formula	space group	case	method	remark	result
cubic K2YO6I	Fm-3m	(110) surface plane, thickness t = 11.6 Å	DFT-PBEsol	-	surface energy γ 1.17 J/m^2
monoclinic ScCu2InO4	C2/m	Ni incorporated on the Cu sublattice (NiCu) (site 2 of 3), site fraction 1/8	DFT-r2SCAN	-	substitutional energy 0.62 eV
TaAl6	-	(101) surface slab, thickness ≈ 8 Å, indexed as {771} in the underlying cubic cell, Ga substituted for the outermost Al	DFT-HSE06	-	workfunction 4.05 eV
tetragonal VCu3	I4/mmm	-	DFT-PBEsol	-	mean atomic volume 11.8 Å^3/atom
orthorhombic MnCo2Ni5	Fmm2	-	DFT-PBEsol	-	theoretical VBM–CBM gap 0.00 eV
monoclinic Mg2AgInSe4	Cm	(010) surface plane, thickness t = 4.3 Å	DFT-PBEsol	-	surface energy γ 0.35 J/m^2
trigonal Ba3Ru2BiO9	P-3m1	-	DFT-HSE06	doubtful: the cells may differ in a second way, such as a distortion that only some of them made, so their differences needn't come from the stated change	mean density of states in a window of roughly ±0.4 eV centred on EF 0.405 states/eV per atom
tetragonal Ca4Mg	P-421c	-	MEAM (force field)	-	bulk modulus B 19 GPa
rhombohedral Fe4Co3Ni9	R-3m	-	PET-OMat-S (machine-learned potential)	-	elastic modulus C44 82.30 GPa; isotropic Poisson ratio (VRH) 0.265
orthorhombic HfMoGe	Pnma	(001) surface plane, thickness t = 12.4 Å	DFT-PBEsol	-	surface energy γ 2.37 J/m^2
triclinic Rb2AlInAs2O	P1	-	DFT-PBEsol	-	mean atomic volume 25.4 Å^3/atom
triclinic Sc2Bi3SbTe9	P1	neutral antisite Te on the Sc sublattice (TeSc) (site 2 of 2), simulation box of 30 atoms	HSE06+D3(BJ)	-	theoretical energy of the lowest unoccupied state relative to the highest occupied state 0.000 eV
monoclinic Ca2GaAl2	C2/m	(010) surface plane, thickness t = 8.9 Å	BEEF-vdW	-	mean density of states in a window of roughly ±0.2 eV centred on EF 0.631 states/eV per atom
rhombohedral Mg2ScNbO6	R3	Cl incorporated on the O sublattice (ClO) (site 1 of 2), site fraction 1/24	DFT-r2SCAN	-	substitutional energy 4.45 eV
TaVN	P3m1	(11-20) surface, 6.0 Å film	DFT-PBEsol	-	mean density of states in a window of roughly ±0.2 eV centred on EF 0.878 states/eV per atom
L12 TiPd3	-	Ag incorporated on the Pd sublattice (AgPd), site fraction 1/24	OFR2	doubtful	mean density of states in a window of roughly ±0.4 eV centred on EF 1.040 states/eV per atom